First-principles data

Formula, Symmetry, Method, Computed band gap Eg [eV]
Cu2ZnCl4, I-4, HSE06 hybrid DFT, 3.21